compound, space group, system, method, volume per atom [Å3/atom]
Cu₂HgSeSnTe₃, #8, -, SevenNet-0 (machine-learned potential), 29.8
AuBiO2, P63/mmc, -, r²SCAN, 18.5
CdF₄H₂, #12, at 7.5 GPa, PET-OMAD-S (machine-learned potential), 9.3
Au₇V₅, #12, -, GGA-PBEsol, 15.3